Calculated properties

formula & system & method & remark & energy as a hydroxyl beside two trapped electrons less that as a hydride (charge -1) [eV] \\
\hline
a-In-Zn-O (In:Zn = 1:5) containing an H_i defect & site-averaged value & HSE06 (relaxed in HSE06) & a learned potential made the glass; not checked against measurements; some of its traps are shallow in r2SCAN, and may ionise in a larger cell & -0.17 \\
a-In-W-O (In:W = 14:1) containing an H_i defect & site-averaged value & HISS & a learned potential made the glass; not checked against measurements; some of its traps are shallow in r2SCAN, and may ionise in a larger cell & -0.45 \\